First-principles data

[PW6B95-D3(BJ)//ωB97X-D3(BJ)] the gas-phase oxidative addition Pt(CH3)2 + HF → PtH(CH3)2F (remark: the same calculation in ωB97M-V missed its lab check on activation energies): ΔH‡(298 K) relative to separated reactants on the singlet surface = 53.0 kJ mol⁻¹
[CCSD(T)//ωB97X-D3(BJ)] the gas-phase protolysis WO2Cl2 + CH3C(O)OH → WO2(CH3C(O)O)Cl + HCl (remark: the same calculation in ωB97M-V missed its lab check on activation energies; a lower saddle may exist; its basis overbinds saddles with such heavy atoms, so the barrier is probably too low): ΔH‡(298 K) relative to separated reactants on the singlet surface = 19.5 kJ mol⁻¹